First-principles data

compound  space group  case  method  calculated bandgap [eV]  lab value
boron arsenide (BAs)  P-6m2  two-dimensional structure, 3 layers  HSE06@PBE  1.01  bulk BAs (zincblende, F-43m): band gap = 1.82 eV
LaSbTe (100) surface  P4/nmm  10.9 Å film  optB88-vdW  0.00  -
Sb2Te3  Pnma  sheet, 3 layers  r²SCAN+rVV10  0.33  bulk Sb2Te3 (R-3m): band gap = 0.3 eV (300 K)
In2AlP2Sb (100) surface  Imm2  10.5 Å film  HSE06@PBE  1.28  -